{"formula": "HfN2Zr", "sg": "#59", "case": "Hf-site Nb, 1 out of 8", "xc": "DFT-PBEsol", "electronic density of states near the Fermi level (within about 0.4 eV) [states/eV per atom]": 0.265}